Computed values

When rhombohedral AlLaO$_{3}$ [R-3c, #167] ((0001)-plane biaxial strain: +0.5%) is calculated with PET-OMat-S (machine-learned potential), the energy relative to the unstrained structure is 0.708 meV per atom and the average in-plane stress (tensile positive) is 2.020 GPa.
When tetragonal TiPbO$_{3}$ ((001)-plane biaxial strain: -3%) is calculated with LAK, the energy relative to the unstrained structure is 10.90 meV per atom and the average in-plane stress (tensile positive) is -4.933 GPa.
When hcp Ti ((0001)-plane biaxial strain: -2.4%) is calculated with SevenNet-l3i5 (machine-learned potential), the energy relative to the unstrained structure is 5.132 meV per atom and the average in-plane stress (tensile positive) is -1.948 GPa.
We ran PET-OMAD-S (machine-learned potential) on wurtzite GaN [P6$_{3}$mc, #186] ((0001)-plane biaxial strain: +1.5%) and found that its energy relative to the unstrained structure is 6.418 meV per atom and its average in-plane stress (tensile positive) is 5.806 GPa.